Q: What does r2SCAN give for MoCo₂PtSi₅ (Cm)?
A: The mean distance from the Pt site to its 8 nearest neighbours is 2.485 Å.